{"compound": "CaVSi2O6", "space_group": "C2/c", "system": "for T = 600 K", "method": "r2SCAN+U", "frequency below which heat is carried (50%) [cm-1]": 95, "frequency below which heat is carried (90%) [cm-1]": 352}
{"compound": "Ba4Sb6O19", "space_group": "I23", "method": "r2SCAN meta-GGA", "mean phonon frequency (Ba) [cm-1]": 106, "mean phonon frequency (Sb) [cm-1]": 241, "mean phonon frequency (O) [cm-1]": 448}
{"compound": "TbN", "space_group": "Fm-3m", "system": "at 600 K", "method": "r2SCAN meta-GGA", "frequency below which heat is carried in 100 nm grains (50%) [cm-1]": 125, "frequency below which heat is carried in 100 nm grains (90%) [cm-1]": 351}
{"compound": "LiCuO", "space_group": "I4/mmm", "method": "r2SCAN meta-GGA", "electron Frohlich coupling": 0.627, "electron polaron binding [meV]": 43, "electron polaron mass [m_e]": 0.68, "hole Frohlich coupling": 1.38, "hole polaron binding [meV]": 95, "hole polaron mass [m_e]": 3.8}